{"compound": "Ca₂LaZn₂Ga₂ (112̄0) surface", "space_group": "R3̄m", "system": "8.8 Å thin film", "method": "r2SCAN+D3(BJ)", "electronic DOS in a window of about ±0.2 eV centered on the Fermi energy [states/eV per atom]": 0.587}
{"compound": "monoclinic Y2O3", "space_group": "C2/m", "system": "Sc substituting for Y (site 1 of 3), 1 in 18", "method": "DFT (r2SCAN)", "a-axis lattice constant [Å]": 13.93, "cell parameter along the b axis [Å]": 3.477, "unit cell dimension c [Å]": 8.583, "relative change in volume per atom [%]": -0.931}